- distorted, bare (100) slab of cubic TaN, N atom (bonded to 2 C and Hf, and to Ta of the surface; N-C 1.47 Å, N-Hf 2.29 Å, N-surface Ta 2.30 Å; one of 2 alike) of intact adsorbed Hf(NMe2)4, coverage 0.65 per nm²: r²SCAN ΔSCF on r²SCAN+rVV10 geometries (remark: not checked against measurements; the thin slab distorts; the surface is metastable, as it has a lower form; the slab is probably too thin, so it may be 0.4 eV off; the hole is probably overscreened in this small cell) vacuum-referenced N 1s binding-energy shift (work function of the adsorbate-free surface added) vs. N bonded to 2 C and Hf in gas-phase tetrakis(dimethylamino)hafnium -0.44 eV, final-state (screening) part of the N 1s shift (relative to N bonded to 2 C and Hf in gaseous Hf(NMe2)4, after adding the adsorbate-free surface's work function) -1.90 eV
- first TS of the aqueous Sc(OH)F(H2O)-OSc(OH)2(H2O) + HF reaction (Sc-O bond breaking, cluster model of Sc2O3), 3 further explicit waters, etchant at 1 mol/L, a path on which the metal first binds the new group; at this point: Sc-F forms: B3LYP-D4/C-PCM magnitude of the imaginary frequency ν‡ 113 cm⁻¹, attack angle relative to the bond to the leaving group 77 degrees
- the product complex of the gas-phase ligand exchange TaH2I3 + AlH3 → TaH3I2 + AlH2I, singlet: ωB97X-D3(BJ) Al–I distance (bond formed in the reaction) 2.47 Å, Mayer bond index of the Al-I bond that the reaction creates 1.13
- chlorinated α-Al2O3(0001), with 5.1 terminal Cl and 5.1 bridging OH per nm², C atom (in C4H10AlO; bonded to 3 H and Al) of the adsorbed product of the step O-H* + AlMe2(OiPr) → O-AlMe(OiPr)* + CH4, coverage 0.73 per nm²: PBEsol ΔSCF on r²SCAN+rVV10 geometries (remark: its lab check passed, but had no case like this; the product may have lower forms) C 1s BE (vs. E_vac of the adsorbate-free surface, one-point calibration to experiment) 289.60 eV